Within PBEsol on HSE06 geometries, an O vacancy (charge 0; 0.1 Å into the amorphous SiO2 from the SiO2/Hf0.5Zr0.5O2 interface nearest the channel's lower face; nearest its centre are Hf at 1.9 Å, Zr at 2.0 Å and O at 2.3 Å) in a stack of Hf0.5Zr0.5O2 on Si(001) with an interfacial SiO2 layer (remark: atoms' shifts narrowly missed their lab check; one small model of the interface) is found to have an initial-state Hf 4f binding-energy shift caused by the defect (one atom 1.9 Å from the defect's centre) of -0.48 eV, an initial-state Zr 3d binding-energy shift caused by the defect (one atom 2.0 Å from the defect's centre) of -0.37 eV, an initial-state O 1s binding-energy shift caused by the defect (one atom 2.3 Å from the defect's centre) of 0.19 eV, an initial-state Hf 4f binding-energy shift caused by the defect (one atom 2.3 Å from the defect's centre) of 0.06 eV, an initial-state O 1s binding-energy shift caused by the defect (mean over 3 atoms 2.7 Å from the defect's centre) of 0.04 eV and an initial-state O 1s binding-energy shift caused by the defect (one atom 2.8 Å from the defect's centre, the lower in value of 2 sorts there) of 0.00 eV.